First-principles data

Cu(111) with adsorbed N₂H₄ was studied in rev-vdW-DF2, where its d(N_ads–Cu_surf), shortest equals 2.09 angstrom, its intra-adsorbate N–H bond length equals 1.03 angstrom and its adsorbate N–N bond length equals 1.47 angstrom.